BiRhS (P213): theory against experiment

Density
- calculated, r²SCAN+D4: 9.78 g/cm³
- calculated, hybrid DFT (HSE06): 9.871 g/cm³
- calculated, DFT (r2SCAN): 9.67 g/cm³
- calculated, HSE06+D3: 10.3 g/cm³
- calculated, r²SCAN+rVV10: 9.79 g/cm³
- calculated, DFT (PBE): 9.53 g/cm³
- measured: 9.88 g/cm³ (pyrite-type derivative, 298 K, X-ray density)

Lattice constant a
- calculated, DFT (r2SCAN): 6.185 Å
- calculated, hybrid DFT (HSE06): 6.135 Å
- measured: 6.138 Å (pyrite-type derivative, 298 K)